Nb₂SnC MAX phase (P6₃/mmc) | r²SCAN | mass density: 8.26 g/cm^3 | formation energy with respect to competing phases: -34 meV per atom | cohesive energy: 6.42 eV per atom | total DOS at the Fermi energy: 0.41 per eV per atom [measured: density 8.4 g/cm³ (theoretical density from lattice parameters)]